Crystal & Symmetry & Method & E_f [eV per atom] \\
\hline
Hg3STe2 & P3m1 & r²SCAN & -0.15 \\
Cd2AgV & P4/mmm & r²SCAN & 0.12 \\